Simulation summary

clean W(100) surface, one impact of a neutral 15 eV He atom, incident along the normal, on a line that passes 1.41 Å from W at the top and 1.74 Å from W at the top, slab at 0 K, at the moment of the greatest force on the projectile | PBEsol on r2SCAN geometries (remark: not checked against measurements; one trajectory, not a mean) | PE vs. resting slab + distant projectile: 13.98 eV
clean Pt(111) surface, one impact of a neutral 6.8 eV Xe atom, target at 0 K, bombarded at 30° to the normal, line of incidence 1.11 and 1.77 Å from two Pt atoms in the top surface plane, when the incident particle experiences the largest force | r2SCAN (remark: not checked against measurements; one trajectory, not a mean) | PE vs. resting slab + distant projectile: 3.93 eV